Within the study of doping limits (r²SCAN, against HSE06's band edges), Ga3O3N (Imm2) is found to have a Fermi-level limit for hole doping, measured upward from the top of the valence band of 2.66 eV and an n-type Fermi-level pinning position below the conduction band edge of -0.16 eV. InSiSe3 (R-3) was studied in the study of doping limits (r²SCAN+rVV10, against HSE06's band edges), where its Fermi-level limit for hole doping, measured upward from the top of the valence band equals 0.22 eV and its n-type Fermi-level pinning position below the conduction band edge equals -0.40 eV. Within the study of doping limits (r²SCAN+rVV10, against HSE06's band edges), ordered BaSe0.5S0.5 (R-3m) is found to have a Fermi-level limit for hole doping, measured upward from the top of the valence band of -0.26 eV and an n-type Fermi-level pinning position below the conduction band edge of -1.50 eV. In2AlP3 (Imm2) was studied in the study of doping limits (r²SCAN+rVV10, against HSE06's band edges), where its Fermi-level limit for hole doping, measured upward from the top of the valence band equals -0.25 eV and its n-type Fermi-level pinning position below the conduction band edge equals -0.23 eV. Within the study of doping limits (r²SCAN, against HSE06's band edges), MgHgZn2S4 (I-4) is found to have a Fermi-level limit for hole doping, measured upward from the top of the valence band of 0.11 eV, an n-type Fermi-level pinning position below the conduction band edge of 0.20 eV and a larger of the doping-limit offsets EC − E_lim(n) and E_lim(p) − EV of 0.20 eV. BaGa2B2O7 (Cmcm) was studied in the study of doping limits (r²SCAN, against HSE06's band edges), where its Fermi-level limit for hole doping, measured upward from the top of the valence band equals 1.40 eV. molybdenum sulfoselenide (Pnma) was studied in the study of doping limits (r²SCAN+rVV10, against HSE06's band edges), where its Fermi-level limit for hole doping, measured upward from the top of the valence band equals -1.54 eV and its n-type Fermi-level pinning position below the conduction band edge equals -0.97 eV. Within the study of doping limits (r²SCAN, against HSE06's band edges), Ga2AlN3 (Cmc2_1) is found to have a Fermi-level limit for hole doping, measured upward from the top of the valence band of 0.28 eV and an n-type Fermi-level pinning position below the conduction band edge of -0.67 eV. Within the study of doping limits (r²SCAN, against HSE06's band edges), Pb2O(SO4) (C2/m) is found to have a Fermi-level limit for hole doping, measured upward from the top of the valence band of 1.06 eV. Within the study of doping limits (r²SCAN+rVV10, against HSE06's band edges), ScGeTe3 (R-3) is found to have a Fermi-level limit for hole doping, measured upward from the top of the valence band of 0.04 eV. Al2SiS (I-42d) was studied in the study of doping limits (r²SCAN, against HSE06's band edges), where its Fermi-level limit for hole doping, measured upward from the top of the valence band equals 0.63 eV and its n-type Fermi-level pinning position below the conduction band edge equals -0.22 eV. Within the study of doping limits (r²SCAN+rVV10, against HSE06's band edges), BiInO4 (P2/c) is found to have a Fermi-level limit for hole doping, measured upward from the top of the valence band of 1.69 eV and an n-type Fermi-level pinning position below the conduction band edge of -1.55 eV. CuMgInTe3 (C222_1) was studied in the study of doping limits (r²SCAN+rVV10, against HSE06's band edges), where its Fermi-level limit for hole doping, measured upward from the top of the valence band equals 0.33 eV and its n-type Fermi-level pinning position below the conduction band edge equals 0.48 eV. Ga2Ti2O7 (P2/m) was studied in the study of doping limits (r²SCAN, against HSE06's band edges), where its Fermi-level limit for hole doping, measured upward from the top of the valence band equals 2.09 eV and its n-type Fermi-level pinning position below the conduction band edge equals 0.30 eV. Sc3MoN4 (I-43m) was studied in the study of doping limits (r²SCAN, against HSE06's band edges), where its Fermi-level limit for hole doping, measured upward from the top of the valence band equals -0.02 eV, its n-type Fermi-level pinning position below the conduction band edge equals 0.40 eV and its minimum of the electron and hole doping limits equals -0.02 eV. eulytite (bismuth orthosilicate) was studied in the study of doping limits (r²SCAN, against HSE06's band edges), where its Fermi-level limit for hole doping, measured upward from the top of the valence band equals 0.85 eV and its n-type Fermi-level pinning position below the conduction band edge equals 1.47 eV. GaAlAsP (R3m) was studied in the study of doping limits (r²SCAN, against HSE06's band edges), where its Fermi-level limit for hole doping, measured upward from the top of the valence band equals -0.55 eV, its n-type Fermi-level pinning position below the conduction band edge equals -0.23 eV and its minimum of the electron and hole doping limits equals -0.55 eV. Within the study of doping limits (r²SCAN, against HSE06's band edges), caesium lead bromide (Pnma) is found to have a Fermi-level limit for hole doping, measured upward from the top of the valence band of 0.04 eV. Within the study of doping limits (r²SCAN, against HSE06's band edges), Ag2SnTe2S (Cmc2_1) is found to have a Fermi-level limit for hole doping, measured upward from the top of the valence band of -0.05 eV. Within the study of doping limits (r²SCAN+rVV10, against HSE06's band edges), Sm2(CN2)3 (R-3c) is found to have a Fermi-level limit for hole doping, measured upward from the top of the valence band of 2.11 eV. BiScS3 (Pnma) was studied in the study of doping limits (r²SCAN+rVV10, against HSE06's band edges), where its Fermi-level limit for hole doping, measured upward from the top of the valence band equals 0.23 eV and its n-type Fermi-level pinning position below the conduction band edge equals 0.17 eV. PtIn6Ge2O9 (Fm-3m) was studied in the study of doping limits (r²SCAN+rVV10, against HSE06's band edges), where its Fermi-level limit for hole doping, measured upward from the top of the valence band equals 1.00 eV. ordered MgTe0.8S0.2 (I-4) was studied in the study of doping limits (r²SCAN+rVV10, against HSE06's band edges), where its Fermi-level limit for hole doping, measured upward from the top of the valence band equals 0.41 eV and its n-type Fermi-level pinning position below the conduction band edge equals -0.171 eV. ordered Mg0.2Zn0.8S (P3m1) was studied in the study of doping limits (r²SCAN, against HSE06's band edges), where its Fermi-level limit for hole doping, measured upward from the top of the valence band equals -0.10 eV. Within the study of doping limits (r²SCAN+rVV10, against HSE06's band edges), zinc-blende ZnS (F-43m) is found to have a Fermi-level limit for hole doping, measured upward from the top of the valence band of -0.41 eV and an n-type Fermi-level pinning position below the conduction band edge of 0.19 eV. AgSbTe (Pnma) was studied in the study of doping limits (r²SCAN+rVV10, against HSE06's band edges), where its Fermi-level limit for hole doping, measured upward from the top of the valence band equals -0.56 eV and its n-type Fermi-level pinning position below the conduction band edge equals 0.043 eV. Within the study of doping limits (r²SCAN+rVV10, against HSE06's band edges), RuAsTe (P2_1/c) is found to have a Fermi-level limit for hole doping, measured upward from the top of the valence band of 0.04 eV and an n-type Fermi-level pinning position below the conduction band edge of 0.17 eV. Within the study of doping limits (r²SCAN+rVV10, against HSE06's band edges), MgHgTe2 (I-42d) is found to have a Fermi-level limit for hole doping, measured upward from the top of the valence band of 0.15 eV and an n-type Fermi-level pinning position below the conduction band edge of 0.17 eV. Within the study of doping limits (r²SCAN, against HSE06's band edges), orthorhombic strontium hafnium oxide (Pnma) is found to have a Fermi-level limit for hole doping, measured upward from the top of the valence band of 0.97 eV and an n-type Fermi-level pinning position below the conduction band edge of 0.07 eV. Sr3GaAlP4 (C2) was studied in the study of doping limits (r²SCAN+rVV10, against HSE06's band edges), where its Fermi-level limit for hole doping, measured upward from the top of the valence band equals -0.17 eV and its n-type Fermi-level pinning position below the conduction band edge equals 0.068 eV. Ba2Sb2S5 (Pca2_1) was studied in the study of doping limits (r²SCAN+rVV10, against HSE06's band edges), where its Fermi-level limit for hole doping, measured upward from the top of the valence band equals -0.24 eV. Within the study of doping limits (r²SCAN+rVV10, against HSE06's band edges), BaGa2Se4 (Cccm) is found to have a Fermi-level limit for hole doping, measured upward from the top of the valence band of 0.17 eV and an n-type Fermi-level pinning position below the conduction band edge of -0.064 eV.